First-principles data

With HSE06 on r²SCAN+rVV10 geometries, we obtain for Hf-doped SrTiO₃ perovskite (1 Hf replacing Ti per 4 f.u.) (coherently strained (001) film, biaxial ε∥ = -3%, P4 symmetry) (remark: not checked against measurements; for one orientation of the dopants) a calculated band gap of 3.76 eV. With HSE06 on r²SCAN+rVV10 geometries, we obtain for Ca-substituted m-phase ZrO₂ (P21/c) with a Ca cation fraction of 6.25% and a compensating O-vacancy fraction of 3.12% (polar-phase (001) in-plane lattice, ε∥ = -2%, this phase in its lowest-energy epitaxial orientation, single quasirandom Zr₃₀Ca₂O₆₂ supercell) (remark: not checked against measurements; the monoclinic phase is strongly distorted) a calculated band gap (counting any defect levels) of 5.08 eV. With HSE06 on r²SCAN+rVV10 geometries, we obtain for Ca and Hf co-doped wurtzite AlN (8.33% and 8.33% of cation sites, respectively) ((0001) layer biaxially strained by -3%, one Al₄₀Ca₄Hf₄N₄₈ quasirandom cell, no configurational averaging) (remark: this method missed its lab check) a calculated band gap (counting any defect levels) of 3.62 eV. With r²SCAN+rVV10, we obtain for SrZrO₃ with the perovskite structure (+1% biaxial strain in the (001) film plane, Pnma symmetry) (remark: not checked against measurements) a calculated band gap of 4.27 eV. With HSE06 on r²SCAN+rVV10 geometries, we obtain for an antiparallel bilayer of HfS2 on H-MoTe2 in AbA CbA stacking (registry given bottom first, anions in caps, strained to a shared lattice constant a) (remark: not checked against measurements) a calculated band gap of 0.33 eV. With LDA, we obtain for polar orthorhombic (Pca21) Hf₀.₅Zr₀.₅O₂ with Si on 6.25% of the cation sites (polar-phase (001) in-plane lattice, ε∥ = +2%, this phase in its lowest-energy epitaxial orientation, single quasirandom Hf₁₅Zr₁₅Si₂O₆₄ supercell) (remark: not checked against measurements) a calculated band gap (counting any defect levels) of 3.95 eV. Calculations on tetragonal (P42/nmc) HfO2 with Al on 6.25% of the cation sites and compensating vacancies on 1.56% of the O sites (clamped to the polar phase's (001) plane at -1% biaxial strain, in its own lowest orientation, one quasi-random Hf30Al2O63 cell) with r²SCAN (remark: not checked against measurements; the tetragonal cell is distorted, and is tetragonal only on average) yield a calculated band gap (counting any defect levels) of 4.74 eV. With HSE06 on r²SCAN+rVV10 geometries, we obtain for wurtzite Al0.75Sc0.25N with Mg on 6.25% of the cation sites and compensating vacancies on 2.08% of the N sites (stress-free, one quasi-random Al33Sc12Mg3N47 cell, uniform polarization reversal through the layered hexagonal structure) a calculated band gap (at the transition state) of 1.44 eV. Calculations on cation-deficient wurtzite Al₀.₇₅Sc₀.₂₅N with 2.08% of cation sites vacant to compensate Zr on 6.25% of cation sites ((0001) layer biaxially strained by +3%, one Al₃₂Sc₁₂Zr₃N₄₈ quasirandom cell, no configurational averaging) with r²SCAN+rVV10 (remark: the same calculation in HSE06 missed its lab check) yield a calculated band gap (counting any defect levels) of 2.72 eV. Calculations on a parallel bilayer of ZrS2 on H-MoTe2 in AbA BcA stacking (sites lettered from the bottom, anions in capitals, strained to a common lattice) with HSE06 on r²SCAN+rVV10 geometries (remark: not checked against measurements) yield a calculated band gap of 0.17 eV. With HSE06, we obtain for Sc,Cl-codoped t-ZrO₂ (P42/nmc) with 3.12% Sc on the cation sublattice and 1.56% Cl on the anion sublattice (fully relaxed Zr₃₁ScO₆₃Cl supercell, one special quasi-random structure) (remark: not checked against measurements; the tetragonal cell is distorted, and is tetragonal only on average) a calculated band gap (counting any defect levels) of 5.71 eV. With HSE06 on r²SCAN+rVV10 geometries, we obtain for wurtzite GaN with Sc on 41.7% of the cation sites ((0001) film at +3% biaxial strain, one quasi-random Ga28Sc20N48 cell) (remark: this method missed its lab check) a calculated band gap (counting any defect levels) of 3.27 eV. Calculations on tetragonal (P42/nmc) ZrO₂:Gd with Gd at a cation-site fraction of 12.5% and compensating V_O at an O-site fraction of 3.12% (polar-phase (111) in-plane lattice, ε∥ = +2%, this phase in its lowest-energy epitaxial orientation, single quasirandom Zr₂₈Gd₄O₆₂ supercell) with LDA (remark: not checked against measurements; the tetragonal cell is distorted, and is tetragonal only on average; 4f levels left out) yield a calculated band gap (counting any defect levels) of 3.85 eV. With HSE06 on r²SCAN+rVV10 geometries, we obtain for rutile-phase TiO₂ ((001)-oriented film under -1% biaxial strain, space group P42/mnm) (remark: not checked against measurements) a calculated band gap of 3.42 eV. With DD-PBE0 on r²SCAN+rVV10 geometries, we obtain for perovskite SrHfO₃ with 1 Y and 1 Ta both substituting for Hf per 8 formula units (most stable ordering identified (P1̄), optimized at zero stress) (remark: not checked against measurements) a calculated band gap of 5.44 eV. With LDA, we obtain for wurtzite Al0.75Sc0.25N with Si on 8.33% of the cation sites and C on 8.33% of the anion sites (stress-free, one quasi-random Al32Sc12Si4C4N44 cell) (remark: the same calculation in HSE06 missed its lab check) a calculated band gap (counting any defect levels) of 2.39 eV. With HSE06 on r²SCAN+rVV10 geometries, we obtain for o-HfO₂ (Pca2₁, polar) with 1.56% of O sites vacant and uncompensated ((001) film at -2% biaxial strain, Hf32O63 cell, uniform polarization reversal with oxygen crossing the cation planes, through Pbcm) a calculated band gap (at the transition state) of 3.18 eV. With HSE06 on r²SCAN+rVV10 geometries, we obtain for wurtzite-type GaN with scandium on 50% of the cation sites, segregated to every second (0001) plane (stress: 0, cell: Ga₂₄Sc₂₄N₄₈, polarization switching: homogeneous, path: via layered hexagonal) a calculated band gap (at the transition state) of 1.61 eV. With HSE06 on r²SCAN+rVV10 geometries, we obtain for BaSnO₃ with the perovskite structure ((001)-oriented film under -1% biaxial strain, space group P4/mmm) (remark: not checked against measurements; functionals give different space groups) a calculated band gap of 2.81 eV. Calculations on Zn-substituted m-phase Hf₀.₅Zr₀.₅O₂ (P21/c) with a Zn cation fraction of 3.12% and a compensating O-vacancy fraction of 1.56% (fully relaxed Zr₁₆Hf₁₅ZnO₆₃ supercell, one special quasi-random structure) with LDA (remark: not checked against measurements) yield a calculated band gap (counting any defect levels) of 3.71 eV. With HSE06 on r²SCAN+rVV10 geometries, we obtain for polar orthorhombic (Pca21) ZrO₂ with Ce on 6.25% of the cation sites (ε = 0% (biaxial), (001) film, Zr₃₀Ce₂O₆₄ SQS supercell, uniform P reversal along the tetragonal-mediated path) a calculated band gap (at the transition state) of 4.16 eV. With PBEsol, we obtain for layered hexagonal (held flat) Al0.75Sc0.25N with Mg on 2.08% of the cation sites and O on 2.08% of the anion sites (stress-free, one quasi-random Al35Sc12MgN47O cell) (remark: the same calculation in HSE06 missed its lab check) a calculated band gap (counting any defect levels) of 1.79 eV. With HSE06 on r²SCAN+rVV10 geometries, we obtain for tetragonal P42/nmc HfO₂ with Si substituting 6.25% of the cations (polar-phase (001) in-plane lattice, ε∥ = +3%, this phase in its lowest-energy epitaxial orientation, single quasirandom Hf₃₀Si₂O₆₄ supercell) (remark: not checked against measurements; the tetragonal cell is distorted, and is tetragonal only on average) a calculated band gap (counting any defect levels) of 6.06 eV. With r²SCAN+rVV10, we obtain for P42/nmc Hf₀.₅Zr₀.₅O₂ containing 6.25 cation% Al, 3.12 cation% Ge and compensating vacancies on 1.56% of O sites (fully relaxed Zr₁₅Hf₁₄Al₂GeO₆₃ supercell, one special quasi-random structure) (remark: not checked against measurements; the tetragonal cell is distorted, and is tetragonal only on average) a calculated band gap (counting any defect levels) of 4.42 eV.